Calculated properties

Compound & Symmetry & Case & Theory & Remark & Result \\
\hline
wurtzite cadmium sulfide & P6$_3$mc & Sc incorporated on the Cd sublattice & DD-RSH-CAM + a hydrogenic model with r²SCAN's band mass & less sure for a partly filled d or f shell; this method missed its lab check & (1+/0) thermodynamic transition level above the valence band edge 2.78 eV; (1+/0) thermodynamic transition level below the conduction band edge 0.03 eV \\
zinc blende GaN with Be on 25% of the cation sites and Ge on 25% of the cation sites & - & stress-free, one quasi-random Ga24Be12Ge12N48 cell & HSE06 on r²SCAN+rVV10 geometries & not checked against measurements & VBO vs. wurtzite phase, anion-site alignment -0.27 eV; CBM relative to wurtzite CBM (aligned at the anions) -0.07 eV \\
Ga interstitial near the interface of noncrystalline SiO$_2$ on noncrystalline InGaZnO$_4$ (model 2) & - & depth of 2.3 Å in amorphous SiO$_2$ from interface 2, 5 O neighbor(s) in charge state +3, 1 O neighbor(s) in charge state +1 & HSE06 & one site in one model; its depth differs with its charge & net spin moment of the cell at charge +2 1 μB; shortest bond length of the Ga atom, to O, charge state +2 1.961 Å; IAO charge of the Ga atom, charge state +2 0.80 e; highest Hirshfeld atomic spin density, on Ga, q = +2 0.55 μB \\
SiH$_2$Cl$_2$* → SiH$_2$Cl* + Cl* on the Ni-terminated (100) surface of δ-Ni$_2$Si (b < a < c setting) with 5.7 CO/nm² preadsorbed & - & slab area 1.05 × 10⁻¹⁴ cm² per cell & harmonic transition-state theory on rev-vdW-DF2 & this method missed its lab check on clean surfaces' barriers; the barrier may be too high, as the path starts above the reactants' lowest state; the saddle has no imaginary mode on a rigid slab; the layer rearranges into a higher form than its reference, and a lower one may exist; the barrier may be too low, as DFT didn't follow the whole path & log₁₀ of the reaction probability per gas-surface collision at 300 °C, without blocking by the layer -2.1 \\